Simulation summary

At the DD-PBE0 on HSE06 geometries level, a silicon–oxygen defect pair (Si<sub>In</sub>–O<sub>i</sub>) in bixbyite In<sub>2</sub>O<sub>3</sub> (charge +2, spin 1/2, on the In site with 6 O at a mean 2.19 Å, about C1 symmetry, nucleus: In with 6 O at 2.11 to 2.21 Å, 2.6 Å from the atom with the most spin) shows a quadrupolar coupling constant C<sub>Q</sub> of ¹¹⁵In of -116 MHz and a net spin within the atom's Voronoi cell of -0.002 electrons.

At the PBEsol on HSE06 geometries level, a nitrogen–tin defect pair (N<sub>O</sub>–Sn<sub>Ga</sub>) in Ga1 In1 O4 Zn1 in P2/m (Ga and Zn ordered in rows, charge +1, spin 1/2, on the O site with 2 Ga and 2 Zn at a mean 2.03 Å, about C1 symmetry, nucleus: In with 6 O at 2.13 to 2.25 Å, 3.31 Å from the atom with the most spin) shows a quadrupolar coupling constant C<sub>Q</sub> of ¹¹⁵In of 155 MHz and a net spin within the atom's Voronoi cell of -0.001 electrons.